Q: What does GGA-PBEsol give for neutral Ca on the Rb site (CaRb) in Ca1 F6 Ni1 Rb2 (Fm-3m, no. 225) (calculated in a cell of 30 atoms)?
A: The total spin magnetic moment of the cell is 5 Bohr magnetons and the maximum atom-resolved spin moment is 1.581 Bohr magnetons.

Q: What does r²SCAN give for a neutral Cd vacancy defect (VCd) (site 2 of 2) in Cd2 Hg1 S3 (P6₃mc, no. 186) (calculated in a cell of 36 atoms)?
A: The mean outward displacement of first-shell atoms from the defect site is -0.082 Å and the maximum atomic displacement in the host lattice is 0.159 Å.

Task: estimate the GGA-PBEsol result for Hf2IrAl8 (P4/mmm).
Answer: volume per atom 17 A^3/atom

Q: What does HSE give for Ge1 Mg2 Sc1 (P4/mmm, no. 123)?
A: The N(E) within ~0.4 eV of E_F is 0.287 states/eV per atom.